Task: estimate the r2SCAN result for CaGe2Ru2 (I4/mmm, tetragonal).
Answer: density 7.13 g cm⁻³, energy above the convex hull of competing phases -78 meV atom⁻¹, cohesive energy 5.05 eV/atom and electronic DOS g(EF) 0.38 per eV per atom

Task: estimate the DD-RSH-CAM with spin-orbit coupling result for AsIn4P3 (I-42m, tetragonal).
Answer: computed DD-RSH-CAM direct–fundamental gap difference Eg,dir − Eg 0.00 eV